First-principles data

HCOOH* → HCO* + OH* on ruthenium(0001) with a preadsorbed cymene layer of 0.6 molecules per nm², 1.59 nm² cell, cymene: p-cymene
functional: RPBE//rev-vdW-DF2
remark: the clean surface's cell may differ in width
ΔΔE_TS (covered − clean, each vs. gas phase): 0.14 eV

H/Ge(111) at a coverage of one H on every top-layer Ge atom, etch step (*Ge)GeHCl2 + HF(g) + H2O(g) → *GeH + GeHCl2F(g) + H2O(g) (HF breaking the last Ge-Ge back bond, with H2O as the proton's relay), in-plane cell area of 1.25 nm²
functional: HSE06-D3(BJ)//r2SCAN+rVV10
remark: r2SCAN+rVV10 missed its lab check on barriers; a lower path may exist
intrinsic activation barrier (referenced to the adsorbed reactants): 2.19 eV
relative TS energy (separated reactants = 0): 1.40 eV
reverse activation barrier with respect to the adsorbed final state: 1.46 eV
ΔE_overall (maximum of later-state minus earlier-state energy, incl. desorption): 2.19 eV